When a neutral S vacancy defect (site 3 of 3) in ordered CdS0.75Se0.25 (#6) (cell size N_atoms = 32) is calculated with MGGAC, the theoretical largest energy gap near the Fermi level is 2.159 eV and the theoretical energy gap between occupied and unoccupied states is 2.159 eV.
When Cd incorporated on the Cu sublattice in elpasolite Rb2NaCuF6 (on 1 of 4 sublattice sites) is calculated with WC (remark: doubtful: the moment doesn't fit the electron count, so bands are partly filled on this k-mesh), the theoretical largest energy gap near the Fermi level is 4.734 eV and the theoretical energy gap between occupied and unoccupied states is 0.000 eV.